We ran HSE on RbCuTiTe3 (space group #11) and found that its computed minimum vertical gap between the valence and conduction bands is 0.35 eV. When Na2AgAuS2 (space group #72) is calculated with GGA-PBEsol, the crystal density is 4.86 g/cc. When NbIr2B2 (space group #9) is calculated with GGA-PBE, the magnetic moment is 0.00 Bohr magnetons per atom. We ran HSE on BeAl2O4 (space group Pnma) and found that its computed minimum vertical gap between the valence and conduction bands is 8.33 eV. In the lab, it shows a band gap of 9.0 eV (approximate value). When Sr2BN2(N3) (space group R-3m) is calculated with r²SCAN, the computed minimum vertical gap between the valence and conduction bands is 2.89 eV. We ran r2SCAN+U on BaFe(SO4)2 (space group #2) and found that its computed band gap E_g is 3.47 eV. We ran r²SCAN on RuO(PO4) (space group #15) and found that its maximum local moment m_max is 1.20 μ_B, its magnetisation μ_0M is 0.00 T and its energy gain of the FM state over the most stable alternative spin configuration is -194 meV per magnetic atom. We ran r2SCAN+rVV10 with independent particles and HSE06's gap, where absorption reaches 1 per μm on double perovskite Cs2BiCuCl6 (gap: HSE06, wavelength: 589, thickness: 500) (remark: by direct transitions alone, 1.10 eV above the indirect gap) and found that its photon energy at which the absorption coefficient reaches 1 μm⁻¹ is 3.19 eV.